Computed values

compound & symmetry & method & net magnetization [μB per atom] \\
\hline
Mg$_3$MoO$_6$ & No. 146 & r2SCANh & 0.00 \\
Sc$_4$GeTe$_3$ & No. 160 & r2SCAN+rVV10 & 0.00 \\
BaCu$_4$As$_2$ & No. 166 & rev-vdW-DF2 & 0.00 \\
HfNb$_3$C$_4$ & No. 65 & r2SCAN meta-GGA & 0.00 \\
Hf$_3$Cu$_4$Si$_2$ & No. 189 & r2SCAN meta-GGA & 0.00 \\
Sc$_4$In$_2$O$_9$ & No. 2 & r2SCAN+rVV10 & 0.00 \\
AgHg2InSe4 & Cm & r2SCAN+rVV10 & 0.00 \\
C15b HfNi$_5$ & - & r2SCAN meta-GGA & 0.25 \\
Y$_3$Cu$_2$In$_3$ & No. 189 & r2SCAN meta-GGA & 0.00 \\
Bi$_2$TeO$_6$ & No. 14 & r2SCANh & 0.00 \\
Hf$_3$Ta$_2$B$_6$ & No. 65 & r2SCAN meta-GGA & 0.00 \\
K$_2$ZrV$_2$O$_8$ & No. 147 & r2SCAN+U & 0.00 \\
InCr$_4$Se$_8$ & No. 216 & r2SCAN meta-GGA & 0.85 \\
HfAg3 & Pmmn & r2SCAN meta-GGA & 0.00 \\
Hf3Ge & P42/n & r2SCAN meta-GGA & 0.00 \\
TiNiSb & No. 216 & r2SCAN+rVV10 & 0.00 \\